Simulation summary

| Crystal | System | Method | Remark | ΔΔE_ads vs. clean surface (positive = weaker binding) [eV] |
|---|---|---|---|---|
| adsorbed CH₂OH on Me-amd-precovered (2.5 nm⁻²) Ir(111) | 1.61 nm² cell, Me-amd: N,N'-dimethylacetamidinate | rev-vdW-DF2 | this method missed its lab check on clean surfaces; the clean surface's cell may differ in width | 0.17 |
| adsorbed HI on Al-terminated RuAl(100) carrying 5.6 pre-adsorbed I per nm² | in-plane cell area 1.07 nm² | rev-vdW-DF2 | this method missed its lab check on clean surfaces; an adsorbed state may be short-lived; it binds differently on the clean surface | -0.13 |
| adsorbed CH₃O on Me-amd-precovered (3.1 nm⁻²) Ru(0001) | 1.59 nm² cell, Me-amd: N,N'-dimethylacetamidinate | r2SCAN+rVV10//rev-vdW-DF2 | the same calculation in rev-vdW-DF2 missed its lab check on clean surfaces; the clean surface's cell may differ in width | 0.64 |
| Zn(C2H5)2 adsorbed on Mo(110) precovered with 3.6 N(CH3)2 per nm² | 1.12 nm² cell | optB88-vdW//rev-vdW-DF2 | the same calculation in rev-vdW-DF2 missed its lab check on clean surfaces; the layer rearranges into a higher form than its reference, and a lower one may exist; an adsorbed state may be short-lived; it may split as it lands | 1.13 |
| adsorbed MoO₂Br on Si-terminated Mo₃Si(110) carrying 11.8 pre-adsorbed O per nm² | in-plane cell area 1.35 nm² | rev-vdW-DF2 | this method missed its lab check on clean surfaces; the surface itself rearranges; the layer rearranges into a higher form than its reference, and a lower one may exist; the layer has a lower arrangement that the search missed; the clean surface was searched harder than the layer | 0.56 |
| Rh(CH2CHCH2)3 adsorbed on Rh(111) precovered with 5.7 NH per nm² | 1.57 nm² cell | optB88-vdW//rev-vdW-DF2 | the same calculation in rev-vdW-DF2 missed its lab check on clean surfaces; an adsorbed state may be short-lived; it may split as it lands; it binds differently on the clean surface | 0.88 |
| Co(acac)3 adsorbed on Si-terminated CoSi2(111) precovered with 16.1 Si per nm² | 1.49 nm² cell, acac: acetylacetonate | RPBE//rev-vdW-DF2 | the same calculation in rev-vdW-DF2 missed its lab check on clean surfaces; it binds differently on the clean surface | -0.33 |
| SiH3CH3 adsorbed on Si-terminated IrSi(011) (axes b < a < c) precovered with 4.4 PF3 per nm² | in-plane cell area 1.57 nm² | optB88-vdW//rev-vdW-DF2 | the same calculation in rev-vdW-DF2 missed its lab check on clean surfaces; it may split as it lands | 0.02 |
| TiI₄ on I-covered, Si-terminated TiSi₂(111) (C54 phase, I coverage 5.9 nm⁻²) | in-plane cell area 1.36 nm² | r2SCAN+rVV10//rev-vdW-DF2 | the same calculation in rev-vdW-DF2 missed its lab check on clean surfaces; an adsorbed state may be short-lived; the layer has a lower arrangement that the search missed; it binds differently on the clean surface | 0.82 |
| SiHI2 adsorbed on Si-terminated TaSi2(10-12) precovered with 7.9 Br per nm² | 1.53 nm² cell | RPBE//rev-vdW-DF2 | the same calculation in rev-vdW-DF2 missed its lab check on clean surfaces; the surface itself rearranges; an adsorbed state may be short-lived; the layer has a lower arrangement that the search missed; may include a further rebuilding of the surface | 2.21 |
| Ni(CO)₄(ads) on (Ni,Si)-terminated NiSi(111) with N(CH₃)₂(ads) already present at 2.6 nm⁻² | in-plane cell area 1.16 nm² | rev-vdW-DF2 | this method missed its lab check on clean surfaces; an adsorbed state may be short-lived; it binds differently on the clean surface | 0.83 |
| SiHCl₃ adsorbed on a Co/Si-terminated CoSi(100) slab already carrying 3.2 Me-amd per nm² | 1.56 nm² cell, Me-amd: N,N'-dimethylacetamidinate | RPBE//rev-vdW-DF2 | the same calculation in rev-vdW-DF2 missed its lab check on clean surfaces; a pose with a barely broken bond is lower; an adsorbed state may be short-lived; it may split as it lands; the layer has a lower arrangement that the search missed; the clean surface's cell may differ in width; it binds differently on the clean surface | 0.04 |
| Al(N(CH3)2)3 adsorbed on Al-terminated θ-CuAl2(001) precovered with 8.2 Cl per nm² | in-plane cell area 1.83 nm² | optB88-vdW//rev-vdW-DF2 | the same calculation in rev-vdW-DF2 missed its lab check on clean surfaces; the surface itself rearranges; it binds differently on the clean surface | 1.84 |
| CH2CHCH2 adsorbed on Al/Ir-terminated IrAl(110) precovered with 5.9 Al(CH3) per nm² | 1.02 nm² cell | RPBE//rev-vdW-DF2 | the same calculation in rev-vdW-DF2 missed its lab check on clean surfaces; it binds differently on the clean surface | 1.62 |
| AlH3(N(CH3)3) adsorbed on Al-terminated Al3Ta(110) precovered with 8.6 CH3O per nm² | in-plane cell area 1.4 nm² | optB88-vdW//rev-vdW-DF2 | the same calculation in rev-vdW-DF2 missed its lab check on clean surfaces; an adsorbed state may be short-lived; it may split as it lands; the layer has a lower arrangement that the search missed; it binds differently on the clean surface | 1.05 |
| atomic C coadsorbed with a pre-existing Si adlayer (14.5 atoms nm⁻²) on Si-terminated tetragonal WSi₂(112) | in-plane cell area 1.24 nm² | r2SCAN+rVV10//rev-vdW-DF2 | the same calculation in rev-vdW-DF2 missed its lab check on clean surfaces; the surface itself rearranges; the search may have missed a lower arrangement of the layer | -1.50 |